Calculations on monoclinic Ag5InF8 in No. 12 with HSE yield a calculated widest gap near the Fermi level of 2.333 eV and a calculated gap between filled and empty levels of 2.333 eV. With HSE, we obtain for In_Zn in rhombohedral MgHg2ZnS4 in No. 160 (1 in 4) a calculated widest gap near the Fermi level of 1.192 eV and a calculated gap between filled and empty levels of 0.000 eV.